First-principles data

Calculations on VAu [P4/mmm] with DFT-r2SCAN yield a volume of 15.9 Å³/atom.

Calculations on CaMg2S3 [C2/m] with DFT-PBEsol yield a volume of 19.0 Å³/atom.